First-principles data

Formula & System & Method & Remark & Result \\
\hline
a 3-atom Nb cluster on bare monoclinic HfO2(-111) & lowest form found, unreacted with the surface & PBEsol & the same calculation in r2SCAN+rVV10 missed its lab check & energy per atom relative to the bulk metal 2.33 eV \\
a 2-atom Co cluster on bare α-MoO3(010) & lowest form found, unreacted with the surface & PBEsol & the same calculation in r2SCAN+rVV10 missed its lab check; may include a change of the surface itself; an atom lies within the surface; a cluster changed between flat and heaped in this method; the flat form isn't level & energy per atom relative to the bulk metal 1.14 eV; binding energy per atom against free atoms (positive if bound) 4.68 eV \\
clean m-ZrO$_{2}$($\bar{1}$11) surface with an adsorbed Co_6 cluster & best structure from the search, no reaction with the substrate & PBEsol & the same calculation in r2SCAN+rVV10 missed its lab check & energy per atom relative to the bulk metal 1.82 eV; binding energy per atom against free atoms (positive if bound) 4.00 eV; energy to split into adsorbed clusters of 4 and 2 atoms 2.60 eV; energy to split into adsorbed clusters of 3 and 3 atoms 2.46 eV \\
a 5-atom Fe cluster on bare GaN(10-10) & lowest form found, unreacted with the surface & r2SCAN+rVV10 & this method missed its lab check & energy per atom relative to the bulk metal 1.30 eV; binding energy per atom against free atoms (positive if bound) 3.58 eV; energy to split into adsorbed clusters of 3 and 2 atoms 1.65 eV \\
supported Ni4 cluster on the bare (10$\bar{1}$0) facet of ZnO in the wurtzite (B4) structure & best structure from the search, no reaction with the substrate & r2SCAN+rVV10 & this method missed its lab check; the program warned about an electronic state; the flat form isn't level & energy per atom relative to the bulk metal 1.58 eV; binding energy per atom against free atoms (positive if bound) 3.27 eV; energy to split into adsorbed clusters of 2 and 2 atoms 0.74 eV \\
Pd_6 on clean TaC(100) & best structure from the search, no reaction with the substrate & r2SCAN+rVV10 & this method missed its lab check; this method wrongly makes the bulk metal magnetic & energy per atom relative to the bulk metal 0.27 eV \\
Ir_3 supported on Si(100)(2×1)-H, two H per dimer (one on each dimer atom) & most stable structure found, including reactions with the surface & PBEsol & the same calculation in r2SCAN+rVV10 missed its lab check; may include a change of the surface itself; an atom lies within the surface; it reacts with the surface, and a lower structure may well be missing & energy per atom relative to the bulk metal 0.75 eV; binding energy per atom against free atoms (positive if bound) 7.62 eV \\
cluster of 2 Nb atoms on the clean rutile TiO$_{2}$(110) surface & best structure from the search, no reaction with the substrate & rev-vdW-DF2 & the same calculation in r2SCAN+rVV10 missed its lab check; rests on an intact structure that is metastable against reacting with the surface; its magnetic state differs between methods; depends on the slab's thickness & energy per atom relative to the bulk metal 1.69 eV \\
a 3-atom Mg cluster on α-cristobalite SiO2(101) with 2.4 OSiMe3 and 2.4 OH per nm² & lowest form found, unreacted with the surface & r2SCAN+rVV10 & this method missed its lab check; may include a change of the surface itself; an atom lies within the surface & energy per atom relative to the bulk metal 1.40 eV; binding energy per atom against free atoms (positive if bound) 0.42 eV \\
cluster of 3 Pd atoms on Ir(111) & best structure from the search, no reaction with the substrate & RPBE & the same calculation in r2SCAN+rVV10 missed its lab check; this method wrongly makes the bulk metal magnetic & energy per atom relative to the bulk metal 0.05 eV \\
Pd_6 on clean RuAl(110) & best structure from the search, no reaction with the substrate & r2SCAN+rVV10 & this method missed its lab check; the program warned about an electronic state; the slab's magnetism may be an artefact; this method wrongly makes the bulk metal magnetic & energy per atom relative to the bulk metal -0.03 eV \\